Simulation summary

HSE06 on r²SCAN geometries gives a Ga atom (bonded to 5 O; 3.49 Å from the defect) at an O vacancy holding one H (charge -1; as H on metal; the missing O was bonded to 3 In; nearest metals In at 1.9 Å, In at 1.9 Å, In at 2.0 Å, Zn at 2.9 Å and Ga at 3.5 Å) in a-InGaZnO₄ obtained at a quenching rate of 3 K ps⁻¹ (remark: such values missed their lab check; a learned potential made the glass; metals trap two of the electrons, and in HSE06 such forms are almost never as stable as charge +1; includes a lasting rearrangement of the glass) a quadrupole interaction constant C_Q of the ⁷¹Ga nucleus of -22.0 MHz.